First-principles data

Task: estimate the PET-MAD-S 1.6 (machine-learned potential) result for GaAl2BN4 (I-4).
Answer: B_0 225 GPa

Task: estimate the PET-OMat-S (machine-learned potential) result for tetragonal Y2SiSe (No. 123).
Answer: B_0 71 GPa

Task: estimate the DFT (PBEsol) result for monoclinic ScMgTlI2Br4 (No. 5).
Answer: B_0 17 GPa

Q: What does DFT (PBEsol) give for tetragonal Ba3SiSe5 (No. 140)?
A: The B_0 is 38 GPa.